DFT results

HSE06 predicts that silicon substituting for nitrogen in aluminum nitride (charge +1, spin 1, about Cs symmetry, nucleus: Al with 4 N at 1.86 to 2.27 Å and 1 Si at 2.41 Å, 2.41 Å from the atom with the most spin) has a ²⁷Al quadrupolar coupling constant of 15.2 MHz, a quadrupolar asymmetry parameter η$_Q$ of 0.08, a Voronoi atomic spin population ρ of 0.111 electrons, a site-projected net spin of s character (PAW sphere) of -0.001 electrons, a l = 1 component of the spin population in the atom's PAW sphere of 0.026 electrons and a N$_d$↑ − N$_d$↓ in the atom's PAW sphere of 0.021 electrons.
HSE06 predicts that iron substituting for aluminum in corundum (alumina) (charge 0, spin 5/2, about C3 symmetry, nucleus: Al with 6 O at 1.84 to 1.97 Å, 3.22 Å from the atom with the most spin, mean of 3 alike) has a ²⁷Al quadrupolar coupling constant of 2.07 MHz, a quadrupolar asymmetry parameter η$_Q$ of 0.39, a Voronoi atomic spin population ρ of 0.003 electrons, a site-projected net spin of s character (PAW sphere) of 0.001 electrons, a l = 1 component of the spin population in the atom's PAW sphere of 0.001 electrons and a N$_d$↑ − N$_d$↓ in the atom's PAW sphere of 0.001 electrons.